Experiment gives HgS (F-43m) a density of 7.712 g/cm³ (metacinnabar, X-ray) and a cohesive energy of 95 kcal/mol, or 2.06 eV per atom (four-coordinate structure).
Q: What does r2SCAN give for metacinnabar (mercuric sulfide)?
A: The crystal density is 7.42 g/cm^3, the E_coh is 1.92 eV per atom and the D(EF) is 0.004 per eV per atom.

Task: estimate the r2SCAN result for Ba2Ni3N2 in Aea2.
Answer: crystal density 5.90 g/cm^3, energy relative to competing phases 18 meV per atom, E_coh 4.44 eV per atom and D(EF) 0.37 per eV per atom

As measured, Ca3Al2O6 (Pa-3) has a density of 3.03 g/cm³.
Task: estimate the r2SCAN result for tricalcium aluminate (Ca3Al2O6) in R-3c.
Answer: crystal density 2.98 g/cm^3, energy relative to competing phases 47 meV per atom and E_coh 6.02 eV per atom

Task: estimate the r2SCAN result for Nb2SbS2 in P21/m.
Answer: crystal density 5.93 g/cm^3, energy relative to competing phases 84 meV per atom, E_coh 5.19 eV per atom and D(EF) 0.32 per eV per atom

Task: estimate the r2SCAN+rVV10 result for GaSCl in Pca2_1.
Answer: crystal density 3.22 g/cm^3, energy relative to competing phases -29 meV per atom and E_coh 3.56 eV per atom

Q: What does r2SCAN give for NaY2F7 in R-3m?
A: The crystal density is 3.94 g/cm^3, the energy relative to competing phases is 65 meV per atom and the E_coh is 5.68 eV per atom.

Q: What does r2SCAN+rVV10 give for Mg2ZnSe2S in Cmc2_1?
A: The crystal density is 3.56 g/cm^3, the energy relative to competing phases is 46 meV per atom and the E_coh is 3.59 eV per atom.

Task: estimate the r2SCAN+rVV10 result for olivine-type Mg2SnSe4.
Answer: crystal density 4.59 g/cm^3, energy relative to competing phases 11 meV per atom and E_coh 3.58 eV per atom

Q: What does r2SCAN give for NpRh4Zn3 in P4/mmm?
A: The crystal density is 11.80 g/cm^3, the energy relative to competing phases is 0 meV per atom, the E_coh is 4.37 eV per atom and the D(EF) is 0.54 per eV per atom.

Task: estimate the vdW-DF3-opt2 result for LaI2 in I4/mmm.
Answer: crystal density 6.18 g/cm^3, energy relative to competing phases -34 meV per atom and D(EF) 0.42 per eV per atom

When GaAs (F-43m) is measured, the density is 5307 kg/m³ (cubic, single crystal) and the cohesive energy is 154.7 kcal/mol.
Task: estimate the r2SCAN result for zinc-blende GaAs in F-43m.
Answer: crystal density 5.28 g/cm^3, energy relative to competing phases -454 meV per atom and E_coh 3.31 eV per atom

Task: estimate the r2SCAN+D4 result for Si5Te6 in R-3m.
Answer: crystal density 5.47 g/cm^3, energy relative to competing phases 241 meV per atom and D(EF) 0.25 per eV per atom

Task: estimate the r2SCAN result for PdAuSb2 in P-3m1.
Answer: crystal density 10.21 g/cm^3, energy relative to competing phases 28 meV per atom, E_coh 3.38 eV per atom and D(EF) 0.39 per eV per atom

In experiments on Cu2ZnSnSe4 (I-4), the density is 5.67 g/cm³.
Task: estimate the r2SCAN+rVV10 result for kesterite CZTSe.
Answer: crystal density 5.72 g/cm^3, energy relative to competing phases 8 meV per atom and E_coh 3.49 eV per atom

Q: What does r2SCAN give for TiVN in P31m?
A: The crystal density is 5.59 g/cm^3, the energy relative to competing phases is 88 meV per atom, the E_coh is 5.98 eV per atom and the D(EF) is 0.44 per eV per atom.

Q: What does r2SCAN+rVV10 give for CsRh2As2 in I4/mmm?
A: The crystal density is 6.92 g/cm^3, the energy relative to competing phases is -138 meV per atom, the E_coh is 4.43 eV per atom and the D(EF) is 0.28 per eV per atom.

Task: estimate the r2SCAN result for K6ZnSe4 in P63mc.
Answer: crystal density 2.89 g/cm^3, energy relative to competing phases -15 meV per atom and E_coh 2.81 eV per atom

Q: What does r2SCAN give for double perovskite calcium orthotellurate?
A: The crystal density is 4.40 g/cm^3, the energy relative to competing phases is -72 meV per atom and the E_coh is 5.17 eV per atom.

Task: estimate the r2SCAN result for Fe3Ni8 in C2/m.
Answer: crystal density 8.86 g/cm^3, energy relative to competing phases 33 meV per atom, E_coh 4.74 eV per atom and D(EF) 0.81 per eV per atom

Q: What does r2SCAN give for FePd5 in Cmmm?
A: The crystal density is 11.16 g/cm^3, the energy relative to competing phases is -4 meV per atom, the E_coh is 4.33 eV per atom and the D(EF) is 0.69 per eV per atom.

Task: estimate the r2SCAN+rVV10 result for Cd3Te2S in Cmc21.
Answer: crystal density 5.56 g/cm^3, energy relative to competing phases 14 meV per atom and E_coh 2.60 eV per atom

Q: What does r2SCAN give for ZrBi in Cmcm?
A: The crystal density is 9.82 g/cm^3, the energy relative to competing phases is -50 meV per atom, the E_coh is 4.46 eV per atom and the D(EF) is 0.62 per eV per atom.

Task: estimate the r2SCAN result for Ti3SnN in Pm-3m.
Answer: crystal density 6.17 g/cm^3, energy relative to competing phases 96 meV per atom, E_coh 5.40 eV per atom and D(EF) 0.74 per eV per atom

Task: estimate the r2SCAN result for V6FeGe in Pm-3.
Answer: crystal density 6.98 g/cm^3, energy relative to competing phases 23 meV per atom, E_coh 4.78 eV per atom and D(EF) 1.00 per eV per atom

Task: estimate the r2SCAN result for Y2O2(O2) in C2/m.
Answer: crystal density 5.20 g/cm^3, energy relative to competing phases 1 meV per atom and E_coh 6.50 eV per atom

Q: What does r2SCAN+rVV10 give for Sr5Sn2As6 in Pbam?
A: The crystal density is 4.99 g/cm^3, the energy relative to competing phases is -16 meV per atom and the E_coh is 3.78 eV per atom.

Q: What does r2SCAN+rVV10 give for Au2GaBS4 in I-4?
A: The crystal density is 6.85 g/cm^3, the energy relative to competing phases is 141 meV per atom and the E_coh is 3.95 eV per atom.

Q: What does r2SCAN give for FeGe in C2/m?
A: The crystal density is 7.52 g/cm^3, the energy relative to competing phases is 79 meV per atom, the E_coh is 4.24 eV per atom and the D(EF) is 0.45 per eV per atom.

Measurements on RuO2 (P42/mnm) find a density of 6970 kg/m³ (tetragonal, 298 K).
Task: estimate the vdW-DF-cx result for RuO2 in P42/mnm.
Answer: crystal density 7.11 g/cm^3, energy relative to competing phases -195 meV per atom and D(EF) 0.57 per eV per atom

Task: estimate the r2SCAN+U result for HfV2O6 in C2/m.
Answer: crystal density 5.10 g/cm^3 and energy relative to competing phases 57 meV per atom

Q: What does r2SCAN give for ordered Cd0.5Zn0.5Sb in P2_12_12_1?
A: The crystal density is 6.50 g/cm^3, the energy relative to competing phases is 22 meV per atom and the E_coh is 1.98 eV per atom.

Q: What does r2SCAN give for ZrTi2O in Cmmm?
A: The crystal density is 5.69 g/cm^3, the energy relative to competing phases is -29 meV per atom, the E_coh is 6.03 eV per atom and the D(EF) is 0.57 per eV per atom.